Relaxed structures from a DFT study of an N vacancy near the interface of Si2N2O on Si(001)

They can include metastable forms and reference structures, such as a clean host or a free molecule. Learned potentials proposed many of the starting structures, and made any amorphous part.

A periodic cell (H16N99O50Si322, charge +1), relaxed in HSE06:
487
Lattice="11.5491 11.5491 0 -11.5491 11.5491 0 -0.0578 0.2343 28.0609" pbc="T T T"
O -4.204 7.512 0.088
O 7.325 7.469 0.061
N -0.219 0.227 0.177
N -0.224 11.788 0.152
N -8.044 14.878 0.375
N 3.5 14.872 0.364
Si -5.002 11.506 0.674
Si 6.547 11.504 0.699
Si -2.06 15.466 0.705
Si -2.047 3.91 0.755
Si -5.668 7.638 0.859
Si 5.891 7.633 0.869
Si -10.165 11.878 0.902
Si 1.376 11.885 0.89
Si -6.444 15.244 0.938
Si 5.093 15.242 0.946
Si 1.354 19.307 0.906
Si -1.084 7.808 1.03
Si 1.347 7.775 0.953
Si 9.705 11.649 0.989
Si -1.848 11.66 0.968
Si -1.083 19.352 1.005
Si 2.072 15.565 1.134
Si 2.083 4.016 1.159
Si -9.655 9.8 2.04
Si -1.929 5.868 2.111
Si 5.968 9.648 2.105
Si -5.59 9.654 2.092
Si 1.891 9.819 2.058
Si -5.729 13.362 2.124
Si 5.817 13.364 2.136
Si -1.93 17.413 2.088
Si 5.588 5.713 2.195
Si -2.024 13.618 2.242
Si 5.585 17.265 2.193
Si -2.02 2.057 2.269
Si -1.797 9.694 2.257
Si -1.792 21.226 2.259
Si 1.676 2.079 2.424
Si 1.918 5.976 2.384
Si 1.672 13.634 2.412
Si 1.916 17.524 2.363
Si -7.652 9.76 3.377
Si 3.901 9.761 3.384
Si -3.912 5.815 3.462
Si -7.739 13.464 3.494
Si 3.803 13.465 3.494
Si -3.906 17.363 3.455
Si -0.076 5.774 3.617
Si -3.769 9.624 3.57
Si 7.788 9.619 3.578
Si 0.084 9.756 3.626
Si -3.917 13.543 3.598
Si 7.629 13.543 3.611
Si -0.077 17.321 3.6
Si 0.093 21.293 3.619
Si 3.829 5.931 3.699
Si -0.192 13.594 3.739
Si 3.821 17.482 3.69
Si -0.185 2.04 3.755
Si -3.877 3.941 4.912
Si -3.87 7.71 4.916
Si -0.019 7.77 4.923
Si -7.686 7.899 4.915
Si 3.864 7.9 4.92
Si -7.721 11.592 4.89
Si -3.851 11.585 4.913
Si 3.827 11.595 4.893
Si 7.698 11.581 4.92
Si -7.713 15.43 4.873
Si 3.832 15.433 4.869
Si -3.876 15.489 4.905
Si -3.866 19.254 4.919
Si -0.017 19.311 4.918
Si -0.036 0.071 5.018
Si -0.041 11.632 5.018
Si -0.071 3.944 5.062
Si -0.073 15.495 5.051
Si -2.006 3.938 6.347
Si 1.932 3.894 6.276
Si -5.784 7.804 6.301
Si -1.949 7.753 6.301
Si 1.922 7.788 6.276
Si 5.768 7.803 6.303
Si -9.623 11.619 6.299
Si -5.792 11.611 6.258
Si -1.973 11.599 6.338
Si 1.923 11.623 6.299
Si 5.756 11.611 6.261
Si 9.58 11.595 6.339
Si 1.928 15.444 6.272
Si -5.804 15.486 6.254
Si -2.005 15.487 6.341
Si 5.74 15.487 6.254
Si -1.944 19.298 6.3
Si 1.922 19.334 6.272
Si 1.939 5.828 7.614
Si 5.736 5.842 7.64
Si -5.788 13.558 7.612
Si 5.759 13.559 7.613
Si 1.937 17.375 7.613
Si 5.733 17.393 7.639
Si -1.963 5.844 7.694
Si -5.788 9.725 7.665
Si -1.974 9.679 7.687
Si 1.896 9.701 7.658
Si 5.761 9.724 7.667
Si 9.577 9.675 7.687
Si -9.626 13.545 7.654
Si -1.969 13.547 7.669
Si 1.922 13.548 7.654
Si 9.582 13.543 7.671
Si -1.961 17.39 7.693
Si 1.897 21.246 7.657
Si -0.018 2 8.997
Si -3.901 5.835 9.029
Si 0.01 5.802 8.983
Si 3.823 5.819 9.015
Si -7.721 9.715 9.019
Si -0.022 9.694 9.022
Si 3.827 9.716 9.02
Si -7.702 13.572 8.995
Si -3.892 13.555 9.016
Si -0.02 13.552 8.997
Si 3.846 13.573 8.996
Si 7.656 13.555 9.015
Si 0.01 17.348 8.985
Si -3.898 17.382 9.03
Si 3.821 17.367 9.014
Si -0.02 21.238 9.021
Si -3.892 9.722 9.054
Si 7.658 9.719 9.054
Si 0.005 7.723 10.321
Si 3.825 7.756 10.331
Si 0.006 19.27 10.323
Si 3.824 19.305 10.33
Si -0.017 0.092 10.362
Si -0.006 3.899 10.396
Si -3.904 7.766 10.359
Si 7.647 7.764 10.36
Si -0.021 11.646 10.364
Si -7.712 11.675 10.365
Si -3.888 11.667 10.409
Si 3.834 11.675 10.366
Si 7.659 11.666 10.406
Si -0.006 15.448 10.402
Si -7.731 15.453 10.417
Si -3.885 15.45 10.415
Si 3.816 15.454 10.418
Si 7.66 15.451 10.413
Si -1.934 7.729 11.634
Si -1.933 19.275 11.637
Si -5.829 7.728 11.704
Si 5.721 7.727 11.705
Si 1.917 7.761 11.69
Si -9.636 11.71 11.72
Si -1.936 11.657 11.731
Si 1.909 11.716 11.72
Si 9.614 11.651 11.722
Si 1.918 19.306 11.693
Si -1.938 3.892 11.76
Si 1.894 3.897 11.811
Si -5.821 11.678 11.77
Si 5.726 11.676 11.768
Si -5.813 15.429 11.79
Si -1.936 15.439 11.768
Si 1.895 15.447 11.817
Si 5.733 15.431 11.792
Si -1.923 9.656 12.947
Si 1.9 9.745 12.948
Si -1.92 21.202 12.945
Si -9.642 9.74 12.952
Si -5.856 9.678 12.983
Si 5.697 9.678 12.984
Si -1.975 5.86 13.055
Si 1.921 5.871 13.107
Si -5.799 17.366 13.109
Si -1.971 17.407 13.061
Si 1.924 17.42 13.115
Si 5.746 17.369 13.11
Si -1.894 1.977 13.169
Si -1.894 13.529 13.189
Si -9.659 13.543 13.256
Si 1.888 13.544 13.264
Si -5.823 13.557 13.253
Si 5.716 13.556 13.251
Si -3.884 9.547 14.196
Si 7.671 9.544 14.2
Si -7.776 9.696 14.336
Si 3.769 9.705 14.326
Si 0 9.824 14.282
Si 0.003 21.37 14.279
Si -0.055 5.987 14.382
Si -0.052 17.535 14.39
Si -3.874 5.784 14.463
Si 3.851 5.802 14.495
Si -3.817 13.49 14.539
Si 7.73 13.482 14.514
Si -3.873 17.329 14.466
Si 3.855 17.353 14.507
Si -0.034 2.026 14.678
Si -7.755 13.527 14.697
Si 3.787 13.533 14.708
Si -0.029 13.583 14.699
Si -3.885 11.359 15.597
Si 7.667 11.366 15.589
Si -3.956 7.762 15.726
Si 3.775 7.809 15.696
Si -0.026 7.992 15.664
Si -3.947 19.303 15.727
Si 3.778 19.355 15.721
Si -0.018 19.541 15.666
Si -0.005 4.175 15.829
Si -3.749 3.885 15.881
Si -7.749 11.438 15.905
Si 3.801 11.436 15.909
Si -3.738 15.45 15.91
Si 0.006 15.735 15.854
Si -0.1 23.037 15.941
Si -0.1 11.482 15.956
Si 3.816 3.998 16.063
Si 3.811 15.553 16.08
Si -2 8.228 16.905
Si -5.702 10.699 16.899
Si 5.852 10.7 16.892
Si -1.99 19.767 16.906
Si 5.646 8.2 17.032
Si 1.856 7.85 17.062
Si -5.898 8.183 17.062
Si 1.855 19.412 17.082
Si -2.176 11.117 17.172
Si 9.378 11.118 17.159
Si -5.66 15.244 17.24
Si 5.896 15.216 17.228
Si -1.834 4.402 17.283
Si 1.806 4.602 17.288
Si -9.709 11.101 17.261
Si 1.845 11.086 17.274
Si -1.815 15.975 17.316
Si 1.808 16.185 17.326
N 1.695 6.271 17.993
N 1.918 9.409 18.006
N 9.12 9.588 18.042
O -2.276 12.559 17.994
O 9.298 12.553 17.998
N 1.691 17.847 18.026
N 1.913 20.993 17.981
N -2.418 9.585 18.078
H -1.5 3.355 18.268
N 6.096 13.746 18.264
N -5.471 13.771 18.278
H -1.492 14.903 18.28
Si -1.831 6.555 18.42
O -6.216 7.267 18.429
O 5.276 7.292 18.395
O 1.503 3.491 18.479
O 1.524 15.028 18.478
Si -1.777 18.132 18.465
N -9.588 12.207 18.608
N 1.957 12.181 18.628
N 6.316 16.241 18.621
N -5.278 16.274 18.65
Si 6.174 12.048 18.731
Si -5.393 12.066 18.727
N -3.298 7.155 19.103
N -3.283 18.705 19.105
Si 1.745 2.201 19.42
Si 5.456 6.031 19.414
Si 1.751 13.742 19.425
Si 5.506 17.523 19.418
Si -3.219 8.84 19.492
Si 8.33 8.856 19.471
Si -2.707 13.028 19.472
Si 8.863 13.015 19.477
Si -4.919 14.84 19.52
Si 6.653 14.813 19.505
Si 1.078 6.468 19.605
N -0.552 6.994 19.599
N -6.673 11.216 19.613
N 4.897 11.218 19.621
N -0.522 18.596 19.641
Si 1.702 9.431 19.7
Si -8.216 11.892 19.72
Si 3.352 11.878 19.714
Si 1.121 18.104 19.677
Si 1.67 21 19.685
H -3.655 6.672 19.92
O 6.86 9.417 19.917
N -4.054 12.049 19.873
N 7.514 12.043 19.876
H -3.619 18.239 19.94
N 4.09 5.176 20.035
O -4.674 9.407 19.982
N -8.165 13.608 19.976
N 3.388 13.584 19.982
N -3.313 14.584 19.963
N 8.259 14.575 19.959
N 4.115 16.677 19.989
O 0.096 21.2 20.038
O 0.127 9.632 20.123
N 2.119 19.454 20.335
N 1.991 7.835 20.373
O -1.427 12.731 20.419
O 10.135 12.722 20.435
N -9.009 10.622 20.61
N 2.587 10.588 20.615
Si -0.671 8.332 20.664
Si -7.437 14.98 20.675
Si 4.129 14.961 20.66
Si -0.691 19.948 20.722
N 1.305 5.29 20.777
O -5.282 6.471 20.831
O 6.131 6.668 20.807
Si -6.014 10.022 20.762
Si 5.561 9.996 20.787
O 5.723 14.677 20.845
N 1.346 16.859 20.776
N 0.822 2.472 20.938
N 0.819 14.035 20.927
O -5.844 14.708 20.862
N -2.308 20.35 20.945
N -2.258 8.723 20.981
Si 3.003 17.021 21.231
Si 2.962 5.489 21.261
N -6.803 8.599 21.437
Si -0.694 2.058 21.586
Si -4.047 11.889 21.583
Si 7.519 11.91 21.59
Si -0.694 13.613 21.567
Si -3.092 3.274 21.67
Si -3.103 14.811 21.676
O -1.479 3.495 21.772
Si 1.334 3.876 21.802
O -1.493 15.037 21.776
Si 1.345 15.448 21.781
Si 3.089 19.681 21.8
N 3.049 3.893 21.886
N 3.062 15.428 21.868
N -5.509 11.145 22.003
N 6.059 11.159 22.007
H -3.823 4.454 22.111
Si -5.638 7.446 22.109
Si 5.844 7.645 22.093
Si 1.963 7.866 22.102
H -3.841 15.98 22.132
O 0.172 8.027 22.223
O -0.024 19.731 22.188
Si 2.47 10.715 22.284
Si -9.119 10.771 22.285
N -2.823 10.966 22.314
N 8.739 11.002 22.334
Si -2.859 9.288 22.475
Si 8.705 9.323 22.482
N -3.49 13.312 22.476
N 8.06 13.339 22.488
N 3.077 18.13 22.502
N 2.795 6.513 22.631
N -4.366 8.47 22.747
O -7.927 11.718 22.731
N 7.188 8.501 22.795
O -10.461 11.428 22.842
O 1.132 11.418 22.814
O 3.658 11.549 22.896
N -8.957 9.249 22.985
N 2.516 9.179 22.999
N -0.782 1.427 23.211
Si -6.412 11.879 23.231
N -0.775 12.943 23.176
Si 5.186 11.843 23.277
H 6.014 14.079 23.333
N 5.277 6.48 23.428
Si -2.391 12.259 23.384
Si 9.153 12.282 23.413
N -6.381 13.591 23.392
N 5.153 13.555 23.383
H -5.505 14.091 23.418
N 0.795 15.807 23.428
N 0.789 4.245 23.454
N -6.165 6.391 23.472
H -4.769 8.848 23.604
H 6.897 8.728 23.744
Si -0.462 19.613 23.743
Si -0.478 8.035 23.844
O -3.659 17.598 23.822
Si 0.819 1.082 23.893
O -3.606 6.046 23.872
N -1.768 9.14 23.884
Si 0.833 12.626 23.857
N 2.202 13.678 23.94
N -1.051 18.043 23.926
N -1.808 20.688 23.913
Si 3.708 5.991 24.031
N -1.039 6.473 23.955
N -9.345 13.676 23.963
Si 3.774 17.519 23.985
Si 3.869 14.147 24.3
Si -7.675 14.162 24.314
N 3.494 15.859 24.43
Si -0.255 16.648 24.41
N 3.484 4.321 24.454
Si -0.243 5.075 24.455
Si -5.027 5.981 24.625
Si -5.087 17.573 24.562
Si 2.179 20.887 24.639
Si 1.886 3.668 24.681
Si 2.174 9.363 24.689
Si 1.884 15.232 24.662
Si -2.365 5.908 24.85
N -6.143 11.363 24.828
Si -2.39 17.48 24.782
N 0.868 19.742 24.836
N 0.877 8.184 24.869
H -9.807 10.669 24.94
N 5.5 11.358 24.871
N -3.011 11.574 24.884
N 8.544 11.588 24.908
N -1.684 4.338 25.046
H 1.714 10.685 24.98
N -1.705 15.902 24.991
H -6.392 10.435 25.142
H 5.319 10.417 25.186
O -5.065 16.09 25.236
Si -2.32 10.056 25.269
Si 9.218 10.052 25.28
O 6.557 16.047 25.272
O 0.563 12.266 25.42
N 3.199 18.332 25.4
N 3.184 6.787 25.465
O -10.986 12.264 25.452
O 6.406 7.197 25.7
O -8.114 9.29 25.738
O 3.441 9.303 25.749
O -5.108 7.146 25.763
N 0.651 5.524 25.9
Si 1.502 6.962 25.937
N 0.668 17.06 25.85
Si 1.504 18.515 25.866
N -7.423 13.637 25.977
N 4.123 13.617 25.965
O -3.427 9.182 26.075
O 8.088 9.207 26.1
Si -6.126 12.545 26.067
Si 5.435 12.545 26.099
N -4.682 13.531 26.109
N 6.875 13.524 26.163
O -2.689 18.228 26.194
N 1.632 3.24 26.347
O -2.643 6.676 26.25
O -1.112 10.501 26.26
N -1.755 13.299 26.301
N 9.799 13.289 26.346
N 1.636 14.783 26.327
O -1.131 22.043 26.289
Si -3.292 12.549 26.352
Si 8.262 12.536 26.383
Si -1.801 14.995 26.429
Si -1.789 3.427 26.486
Si -0.566 12.047 26.527
Si -3.845 7.718 26.6
Si 10.982 12.027 26.553
Si -4.688 15.202 26.578
Si 6.884 15.184 26.631
Si -3.874 19.273 26.569
Si 3.533 19.486 26.649
Si 3.526 7.961 26.687
Si 2.94 13.979 27.145
Si -8.606 13.985 27.161
Si 0.792 15.957 27.245
Si 0.796 4.404 27.283
N -3.188 15.445 27.346
N -3.173 3.889 27.4
N 1.962 7.698 27.424
N 1.973 19.203 27.386
O -6.092 11.694 27.462
O 5.441 11.7 27.498
O -5.764 15.771 27.597
O 5.787 15.775 27.613
N -0.76 3.977 27.726
O -6.852 8.009 27.731
H -1.529 8.165 27.672
N -0.773 15.54 27.676
H -1.555 19.702 27.654
O 4.692 8.035 27.756
O -9.145 12.567 27.798
O 2.398 12.562 27.785
N 8.142 11.844 28.015
N -3.407 11.855 27.986

A periodic cell (H16N99O50Si322, net moment 1 μB), relaxed in HSE06:
487
Lattice="11.5491 11.5491 0 -11.5491 11.5491 0 -0.0578 0.2343 28.0609" pbc="T T T"
O -4.219 7.498 0.092
O 7.339 7.465 0.107
N 11.303 11.743 0.162
N -0.212 11.771 0.16
N -8.052 14.851 0.372
N 3.499 14.872 0.361
Si -2.053 3.903 0.735
Si -4.99 11.476 0.68
Si 6.526 11.486 0.661
Si -2.04 15.441 0.735
Si -5.681 7.628 0.855
Si 5.896 7.609 0.901
Si 1.359 7.764 0.925
Si -10.196 11.857 0.898
Si 1.385 11.875 0.892
Si -6.453 15.22 0.935
Si 5.094 15.239 0.934
Si 1.343 19.301 0.91
Si -1.075 7.8 1.023
Si -1.832 11.64 0.978
Si 9.683 11.638 0.982
Si -1.091 19.345 1.018
Si 2.077 4.004 1.148
Si 2.075 15.564 1.136
Si -9.667 9.792 2.046
Si -1.928 5.86 2.101
Si -5.59 9.638 2.101
Si 5.959 9.644 2.101
Si 1.894 9.805 2.052
Si -5.73 13.342 2.12
Si 5.808 13.35 2.113
Si -1.93 17.402 2.1
Si 5.592 5.684 2.209
Si 5.582 17.258 2.19
Si -2.026 2.051 2.256
Si -1.788 9.676 2.264
Si -2.01 13.595 2.259
Si -1.804 21.222 2.264
Si 1.662 2.068 2.413
Si 1.922 5.969 2.371
Si 1.674 13.63 2.411
Si 1.916 17.521 2.366
Si -7.657 9.756 3.377
Si 3.898 9.756 3.383
Si -3.911 5.811 3.455
Si -7.748 13.453 3.485
Si 3.805 13.462 3.487
Si -3.904 17.348 3.466
Si -0.072 5.769 3.607
Si -3.765 9.613 3.573
Si 7.777 9.618 3.579
Si 0.093 9.747 3.628
Si -3.916 13.532 3.596
Si 7.621 13.534 3.594
Si -0.075 17.318 3.606
Si 0.083 21.291 3.623
Si -0.194 2.037 3.749
Si 3.825 5.921 3.698
Si 3.822 17.477 3.691
Si -0.181 13.586 3.751
Si -3.88 3.934 4.9
Si -3.867 7.702 4.918
Si -0.014 7.762 4.922
Si -7.687 7.897 4.915
Si 3.866 7.894 4.918
Si -7.723 11.588 4.889
Si -3.85 11.576 4.913
Si 3.829 11.593 4.889
Si 7.696 11.581 4.917
Si -7.718 15.42 4.869
Si 3.833 15.428 4.867
Si -3.873 15.475 4.91
Si -3.871 19.25 4.918
Si -0.02 19.309 4.922
Si -0.039 0.071 5.018
Si -0.033 11.623 5.022
Si -0.072 3.942 5.056
Si -0.069 15.491 5.056
Si -2.008 3.936 6.339
Si 1.93 3.89 6.274
Si -1.944 7.749 6.3
Si -5.783 7.804 6.3
Si 1.925 7.785 6.275
Si 5.766 7.801 6.304
Si -9.625 11.619 6.298
Si -5.792 11.609 6.256
Si -1.97 11.595 6.337
Si 1.929 11.622 6.301
Si 5.756 11.613 6.26
Si 9.577 11.597 6.338
Si 1.933 15.442 6.273
Si -5.807 15.48 6.251
Si -2.003 15.481 6.345
Si 5.742 15.486 6.25
Si -1.949 19.298 6.3
Si 1.922 19.335 6.273
Si 1.942 5.825 7.611
Si 5.735 5.838 7.637
Si -5.787 13.556 7.612
Si 5.762 13.562 7.613
Si 1.941 17.376 7.611
Si 5.735 17.392 7.637
Si -1.962 5.841 7.691
Si -9.651 9.699 7.657
Si -5.786 9.725 7.665
Si -1.97 9.677 7.687
Si 1.902 9.7 7.658
Si 5.761 9.726 7.665
Si 9.575 9.677 7.686
Si -9.625 13.544 7.655
Si -1.965 13.542 7.672
Si 1.926 13.548 7.657
Si 9.582 13.546 7.669
Si -1.963 17.389 7.692
Si -0.017 2.004 8.996
Si -3.899 5.838 9.027
Si 0.013 5.804 8.979
Si 3.824 5.819 9.013
Si -7.719 9.72 9.018
Si -0.016 9.698 9.02
Si 3.831 9.721 9.022
Si -7.7 13.574 8.995
Si -3.891 13.555 9.017
Si -0.016 13.553 8.999
Si 3.85 13.578 8.997
Si 7.658 13.561 9.016
Si 0.012 17.35 8.979
Si -3.9 17.383 9.028
Si 3.824 17.371 9.013
Si -0.021 21.244 9.019
Si -3.889 9.724 9.054
Si 7.657 9.726 9.055
Si 0.012 7.728 10.315
Si 3.829 7.759 10.329
Si 0.008 19.273 10.314
Si 3.828 19.31 10.329
Si -0.016 0.098 10.362
Si -0.001 3.905 10.395
Si -3.9 7.77 10.358
Si 7.644 7.768 10.355
Si -0.015 11.649 10.367
Si -7.708 11.678 10.367
Si -3.885 11.669 10.412
Si 3.84 11.682 10.369
Si 7.661 11.674 10.408
Si -7.729 15.457 10.416
Si -3.885 15.452 10.415
Si -0.004 15.452 10.399
Si 3.819 15.461 10.418
Si 7.664 15.459 10.415
Si -1.925 7.741 11.628
Si -1.932 19.278 11.624
Si -5.826 7.737 11.704
Si 5.721 7.734 11.706
Si 1.922 7.766 11.689
Si -9.634 11.719 11.719
Si -1.931 11.661 11.732
Si 1.915 11.724 11.724
Si 9.616 11.664 11.725
Si 1.919 19.316 11.686
Si -1.93 3.906 11.759
Si 1.898 3.905 11.812
Si -5.818 11.681 11.775
Si 5.731 11.688 11.775
Si -5.812 15.435 11.791
Si -1.935 15.445 11.765
Si 5.736 15.444 11.792
Si 1.896 15.456 11.814
Si -9.638 9.748 12.947
Si -1.914 9.66 12.949
Si 1.909 9.75 12.947
Si -1.915 21.205 12.931
Si -5.848 9.682 12.991
Si 5.698 9.686 12.985
Si -1.955 5.878 13.05
Si 1.929 5.88 13.11
Si -5.799 17.372 13.11
Si -1.977 17.416 13.053
Si 1.921 17.433 13.108
Si 5.749 17.382 13.112
Si -1.887 1.996 13.172
Si -1.89 13.536 13.186
Si -9.655 13.552 13.257
Si -5.825 13.564 13.255
Si 1.892 13.557 13.265
Si 5.722 13.574 13.256
Si 7.679 9.545 14.185
Si -3.872 9.555 14.206
Si -7.775 9.703 14.337
Si 3.772 9.712 14.333
Si 0.01 9.829 14.281
Si 0.004 21.382 14.268
Si -3.856 5.814 14.446
Si -0.04 6.006 14.391
Si -0.059 17.552 14.377
Si 3.857 5.806 14.503
Si -3.816 13.503 14.532
Si 7.739 13.517 14.518
Si -3.874 17.339 14.466
Si 3.848 17.372 14.502
Si -0.025 2.051 14.684
Si -7.757 13.537 14.704
Si -0.027 13.593 14.698
Si 3.791 13.551 14.711
Si -3.882 11.379 15.593
Si 7.683 11.379 15.554
Si -3.931 7.77 15.738
Si 3.78 7.814 15.703
Si 7.603 7.766 15.728
Si 0.003 8.008 15.68
Si 3.775 19.367 15.727
Si -0.02 19.556 15.656
Si 0.023 4.202 15.846
Si -0.011 15.756 15.839
Si -3.707 3.941 15.875
Si -7.752 11.443 15.907
Si 3.796 11.452 15.908
Si -3.744 15.457 15.908
Si -0.099 23.051 15.928
Si -0.097 11.488 15.951
Si 3.815 4.003 16.079
Si 3.803 15.583 16.08
Si 5.867 10.713 16.846
Si -1.971 8.239 16.916
Si -5.699 10.707 16.891
Si -1.988 19.791 16.901
Si 5.646 8.182 17.049
Si 1.884 7.861 17.098
Si -5.888 8.204 17.054
Si 9.377 11.142 17.142
Si 1.841 19.425 17.086
Si -2.174 11.135 17.166
Si -5.661 15.226 17.246
Si 5.92 15.311 17.189
Si -1.792 4.457 17.306
Si 1.821 4.636 17.332
Si -9.721 11.103 17.259
Si 1.837 11.089 17.286
Si -1.83 15.996 17.309
Si 1.778 16.217 17.318
N 1.737 6.294 18.043
N 1.972 9.426 18.013
N 9.111 9.616 18.03
O -2.273 12.569 18.003
O 9.31 12.588 17.968
N 1.655 17.87 18.031
N 1.881 20.998 17.986
N -2.418 9.607 18.054
N 6.147 13.836 18.184
H -1.479 3.374 18.259
N -5.467 13.751 18.276
H -1.51 14.927 18.276
O 5.272 7.249 18.396
O -6.214 7.315 18.435
O 1.507 3.489 18.485
Si -1.716 6.61 18.475
O 1.44 15.072 18.463
Si -1.807 18.156 18.461
N -9.607 12.2 18.607
N 1.91 12.229 18.607
Si 6.204 12.155 18.609
N 6.318 16.306 18.605
Si -5.393 12.052 18.733
N -5.288 16.245 18.657
N -3.226 7.169 19.111
N -3.327 18.738 19.058
Si 1.735 2.194 19.423
Si 5.437 5.988 19.431
Si 8.272 8.885 19.438
N 4.882 11.408 19.449
Si 8.865 13.052 19.445
Si 1.7 13.789 19.403
Si 5.504 17.569 19.42
Si -3.2 8.865 19.487
Si -2.709 13.022 19.486
Si -4.927 14.815 19.53
Si 6.664 14.87 19.469
N -0.442 7.074 19.64
N -6.683 11.203 19.607
Si 1.194 6.539 19.707
Si 1.81 9.408 19.734
Si -8.229 11.877 19.714
Si 3.321 11.973 19.659
Si 1.084 18.118 19.689
N -0.566 18.602 19.659
Si 1.626 21.005 19.692
O 6.79 9.479 19.826
N 7.504 12.089 19.815
H -3.596 6.681 19.919
O -4.688 9.396 19.945
N -4.055 12.039 19.882
N 3.351 13.674 19.912
N 8.264 14.612 19.943
H -3.698 18.275 19.881
N -8.174 13.585 19.972
N -3.318 14.577 19.978
N 4.105 16.725 19.983
O 0.048 21.204 20.039
N 4.083 5.125 20.074
O 0.235 9.632 20.093
N 2.086 19.463 20.343
N 2.286 7.859 20.397
O -1.428 12.73 20.432
O 10.11 12.717 20.423
Si 5.503 10.223 20.576
N -9.031 10.615 20.607
N 2.656 10.647 20.589
Si 4.119 15.008 20.627
Si -0.625 8.411 20.732
Si -6.01 10.009 20.748
Si -7.445 14.942 20.695
Si -0.761 19.964 20.728
N 1.329 5.277 20.804
O -5.268 6.488 20.826
O 6.163 6.593 20.807
O 5.71 14.698 20.788
N 1.33 16.868 20.778
N 0.802 2.455 20.933
N -2.244 8.817 20.936
N 0.806 14.049 20.929
O -5.851 14.657 20.869
N -2.394 20.34 20.938
Si 2.988 17.042 21.228
Si 2.965 5.426 21.331
N -6.81 8.594 21.43
Si 7.493 11.941 21.533
Si -0.712 2.039 21.583
Si -4.047 11.881 21.597
Si -0.698 13.61 21.585
Si -3.093 3.285 21.66
Si -3.113 14.804 21.694
O -1.48 3.484 21.777
Si 1.314 3.858 21.805
O -1.504 15.029 21.802
Si 1.343 15.455 21.785
Si 3.08 19.686 21.795
N 3.031 3.817 21.914
Si 3.271 7.97 21.92
N 5.991 11.258 21.899
N 3.063 15.449 21.86
N -5.512 11.129 21.994
H -3.825 4.459 22.114
Si -5.631 7.455 22.107
Si 5.675 7.407 22.16
O 0.031 8.169 22.199
H -3.852 15.975 22.151
O -0.087 19.762 22.192
Si -9.13 10.761 22.283
Si 2.527 10.757 22.268
N -2.83 10.968 22.337
N 8.631 10.97 22.33
Si -2.826 9.286 22.475
Si 8.545 9.28 22.465
N -3.492 13.306 22.495
N 8.054 13.338 22.453
N 3.066 18.14 22.503
N 2.908 6.467 22.671
N -4.351 8.47 22.728
N 6.934 8.545 22.685
O -7.932 11.696 22.735
O 3.618 11.804 22.74
O 1.147 11.345 22.845
O -10.488 11.398 22.82
N -8.966 9.241 22.988
N 2.827 9.244 22.978
N -0.82 1.378 23.195
Si -6.412 11.843 23.233
Si 5.147 11.946 23.191
N -0.76 12.92 23.183
Si -2.388 12.247 23.401
Si 9.104 12.251 23.391
N -6.393 13.55 23.414
N 5.177 13.648 23.388
H 6.043 14.162 23.44
N 0.785 15.809 23.428
N 0.775 4.2 23.463
N 5.328 6.255 23.507
N -6.167 6.394 23.469
H 6.536 9.002 23.505
H -5.525 14.063 23.462
H -4.731 8.831 23.603
Si -0.521 19.629 23.745
Si -0.404 8.069 23.753
Si 0.781 1.036 23.884
O -3.592 6.062 23.879
N -1.775 9.126 23.909
Si 0.846 12.582 23.864
N 2.187 13.684 23.949
O -3.634 17.65 23.868
N -1.048 18.042 23.945
N -1.934 20.639 23.9
N -0.995 6.504 23.978
N -9.377 13.608 23.982
Si 3.765 17.533 23.983
Si 3.737 5.871 24.077
Si -7.705 14.085 24.331
Si 3.857 14.175 24.297
Si -0.226 5.091 24.449
N 3.467 15.879 24.441
Si -0.259 16.644 24.417
N 3.46 4.227 24.498
Si -5.018 5.983 24.617
Si 2.31 9.322 24.625
Si -5.039 17.489 24.636
Si 2.162 20.893 24.637
Si 1.856 3.603 24.689
Si 1.864 15.233 24.669
Si -2.333 5.948 24.844
N 0.961 8.209 24.813
N -6.132 11.321 24.827
N 5.427 11.389 24.777
Si -2.372 17.493 24.828
N 0.823 19.772 24.839
H -9.794 10.687 24.918
H 1.919 10.674 24.912
N -3 11.563 24.902
N 8.492 11.579 24.898
N -1.678 4.359 25.04
N -1.701 15.906 25.027
H -6.343 10.382 25.135
H 5.207 10.448 25.074
Si -2.32 10.029 25.274
Si 9.134 10.028 25.27
O -4.942 15.999 25.261
O 6.55 16.042 25.253
O -11.03 12.211 25.44
O 0.579 12.2 25.423
N 3.174 18.363 25.384
N 3.219 6.716 25.49
O 3.538 9.23 25.745
O -5.115 7.136 25.766
O 6.395 7.091 25.789
O -8.146 9.309 25.757
N 0.677 5.522 25.895
Si 1.524 6.974 25.893
N 0.673 17.061 25.853
Si 1.477 18.536 25.857
N -7.44 13.564 25.994
N 4.115 13.629 25.959
O -3.453 9.188 26.093
O 8.014 9.193 26.115
Si -6.127 12.49 26.082
Si 5.416 12.539 26.051
N 6.857 13.52 26.144
N -4.684 13.476 26.155
O -2.666 18.239 26.242
O -2.644 6.685 26.258
O -1.131 10.478 26.294
N -1.738 13.282 26.316
N 9.781 13.284 26.328
N 1.621 14.775 26.335
O -1.199 22.019 26.268
N 1.603 3.196 26.36
Si -3.275 12.518 26.37
Si 8.243 12.538 26.369
Si -1.792 3.43 26.463
Si -0.556 12.013 26.53
Si 10.938 11.996 26.539
Si -1.788 14.977 26.455
Si -3.853 7.716 26.602
Si -4.661 15.139 26.625
Si 6.876 15.182 26.613
Si -3.89 19.25 26.604
Si 3.56 7.901 26.693
Si 3.51 19.497 26.651
Si 2.935 13.977 27.143
Si -8.624 13.948 27.165
Si 0.794 4.401 27.269
Si 0.797 15.963 27.251
N -3.18 3.878 27.384
N 1.973 7.69 27.405
O 5.447 11.666 27.437
N -3.172 15.396 27.396
N 1.95 19.206 27.386
O -6.083 11.629 27.472
O -5.766 15.741 27.595
O 5.785 15.779 27.602
N -0.765 3.975 27.713
O -6.873 8.003 27.734
H -1.539 8.169 27.673
N -0.76 15.537 27.697
H -1.556 19.713 27.668
O 4.69 7.978 27.803
O -9.162 12.533 27.808
O 2.409 12.558 27.792
N -3.391 11.831 28.008
N 8.126 11.84 28.003
